Computed values

Q: What does HSE06-D3(BJ)//r²SCAN+rVV10 with a ωB97M-V cluster correction give for the etch step (*N)2(*NH)Si(CF3) + HCl(g) → (*N)2(*NH)SiCl + CHF3(g) (HCl replacing CF3) on (0001) surface of β-Si3N4 terminated by NH2 (6.0 nm⁻²) and NH (6.0 nm⁻²) (cell area 1.50 nm²) (remark: not checked against measurements)?
A: The pre-reaction adsorption energy (negative = favorable) is -0.21 eV, the overall reaction energy (isolated reactants to isolated products) is -1.30 eV, the energy change on forming the adsorbed products from the separated reactants is -1.62 eV and the energy required to desorb the volatile reaction product is 0.33 eV.

Task: estimate the r²SCAN-D4//ωB97X-D3(BJ) result for gaseous Co(SiCl3)⁺ (quartet, rearranged, cation of: (trichlorosilyl)cobalt) (remark: the doublet is spin-contaminated, so the true gap may differ much; a ground state's spin is unsure).
Answer: electronic energy difference E(doublet) − E(quartet) 0.08 eV

Task: estimate the r²SCAN-D4/SMD//B3LYP-D4 result for the aqueous cleavage of the Si-Cl bond of Si(OSiH3)3-Cl (a cluster model of SiO2 with leftover Cl) by water (helped by HF) (1 M etchant, 3 more waters treated explicitly, associative channel) (remark: this method missed its lab check; the change with temperature is unreliable).
Answer: base-10 logarithm of the per-bond Eyring rate in s⁻¹ at 80 °C and an etchant concentration of 1 mol L⁻¹ 2.7

Q: What does RPBE on r²SCAN geometries give for the point defect Ru_i in tantalum monocarbide (TaC) (Fm-3m) (remark: not checked against measurements)?
A: The solution energy of Ru relative to bulk Ru is 8.68 eV.

Task: estimate the RPBE//rev-vdW-DF2 result for decomposition of adsorbed CHCC to adsorbed CH and adsorbed C2 on Al-terminated θ-CuAl2(001) (remark: the surface itself rearranges).
Answer: barrier height from the adsorbed reactant to the transition state 1.50 eV

Task: estimate the PBEsol on HSE06 geometries result for the point defect Va_Ge in rutile germanium oxide (charge -3, spin 1/2, about C1 symmetry, nucleus: Ge with 6 O at 1.86 to 1.92 Å, 1.92 Å from the atom with the most spin) (remark: the isotropic part lacks core polarization).
Answer: a_iso(⁷³Ge) 10.8 MHz and anisotropic ⁷³Ge hyperfine coupling constant b (A∥ = a + 2b) 0.19 MHz

Task: estimate the DFT (r2SCAN) result for a-InAlZnO_x (In:Al:Zn = 3:1:2) (remark: a learned potential made the glass; not checked against measurements).
Answer: In coordination number distribution, CN = 4 3 %, In coordination number distribution, CN = 5 47 %, In coordination number distribution, CN = 6 48 % and In coordination number distribution, CN = 7 2 %

Q: What does r²SCAN+rVV10 give for the band of the torsion of OH bonded to Ga (one mode per cell) at the reacting site after the step H2O(g) → OH* + H* (at two bonded surface atoms (bare Ga and bare N)) on clean GaN(10-10) (1.3 nm² surface cell) (remark: the product may have lower forms)?
A: The ω_harm is 438 1/cm and the ω_harm (D in place of H) is 318 1/cm.

Task: estimate the transition-state theory on rev-vdW-DF2//r²SCAN+rVV10 result for the reaction HfCl4 → HfCl3* + Cl* at a full inhibitor layer of trimethylamine (bound by NMe3 → C3H8N* + ½ H2; 3.2 per nm²), less one molecule per cell, on bare Ru(0001) (1.57 nm² cell, gas at 10 Pa) (remark: not checked against measurements; the product can fall back, so it assumes a further step that takes 1 s; with estimated vibrations).
Answer: log10(r_net / s⁻¹) per site at 150 °C, competing reactions neglected -1.8, log10(r_net / s⁻¹) per site at 250 °C, competing reactions neglected -1.3 and log10(r_net / s⁻¹) per site at 350 °C, competing reactions neglected -1.0

Q: What does r²SCAN-D4//ωB97X-D3(BJ) give for the gas-phase dissociative electron attachment e⁻ + GaMe(OMe)2 → GaMe(OMe) + OCH3⁻ (remark: not checked against measurements)?
A: The thermodynamic threshold energy at 0 K is 2.21 eV.

Task: estimate the a mean-field microkinetic model on RPBE//rev-vdW-DF2 (worse than guessing on published processes) result for Rh-on-Rh(111) thermal ALD (precursor: Rh(acac)(CO)2, first co-reactant: O3, second co-reactant: H2) (doses: 10 Pa for 2 s then 100 Pa for 10 s then 100 Pa for 10 s, with 5 s purges, acac: acetylacetonate) (remark: this model missed its lab check; the model has no sink for the precursor's carbon, so any that stays limits growth; no sign that the precursor is stable).
Answer: maximum deposition temperature within the ALD window, scanned from 50 to 400 °C 400 °C

Task: estimate the ωB97M-V/SMD//B3LYP-D4 result for aqueous-phase Si–O bond scission by H2O in the SiF3–OB(OH)2 cluster model of borosilicate glass (associative mechanism, in pure water, 3 extra water molecules treated explicitly) (remark: this method missed its lab check).
Answer: ΔE_el(separated reactants → reactant complex) -34.4 kJ mol⁻¹, electronic energy of transition state 1 (silicon–oxygen bond formation) referenced to the infinitely separated reactants -16.5 kJ mol⁻¹, ΔE_elec of the first intermediate (adduct) vs. separated reactants -50.0 kJ mol⁻¹, electronic energy of the hydrogen-transfer transition state (TS2) referenced to the infinitely separated reactants -39.4 kJ mol⁻¹, E_el(INT2, adduct) − E_el(separated reactants) -58.3 kJ mol⁻¹ and third-step (H transfer) transition-state electronic energy relative to the reactants at infinite separation -29.1 kJ mol⁻¹

Task: estimate the LAK ΔSCF on r²SCAN geometries result for an O atom (neighbours Zn at 1.96 Å (which has 4 O), In at 2.10 Å (5 O), Ga at 2.14 Å (5 O), In at 2.16 Å (6 O)) in a-In–Ga–Zn–O with cation ratio In:Ga:Zn = 1:2:1 (quenched, defect-free, sample ID 2) (remark: not checked against measurements; a learned potential made the glass).
Answer: O 1s core-level binding energy shift relative to the O average in the defect-free film -0.11 eV

Task: estimate the r²SCAN+rVV10 result for octafluorocyclobutane adsorbed on bare bixbyite In2O3(111) (associative (non-dissociative) adsorption at 0.56 nm⁻²) (remark: not checked against measurements).
Answer: binding energy to the surface (negative if bound) -0.63 eV

Task: estimate the PBEsol on HSE06 geometries result for the (N_O–F_O) defect complex in zinc(II) oxide (ZnO) (charge +1, spin 1/2, about Cs symmetry, nucleus: F with 4 Zn at 2.15 to 2.24 Å, part of the defect, 3.21 Å from the atom with the most spin).
Answer: atomic spin population (Voronoi partitioning) -0.002 electrons

Task: estimate the r²SCAN+rVV10 result for an isolated slab with 8 metal-atom layers built from bulk ferroelectric Pca21 Hf0.5Zr0.5O2 in the (101) orientation (spontaneous polarization along c, Hf and Zr on alternating atomic planes, substitutional NH on O sites at 1 per 37 Å² of each surface) (remark: not checked against measurements).
Answer: percent change in the distance between cation planes 7 and 8 with respect to the bulk (counting from the positively polarized surface) -13.6 %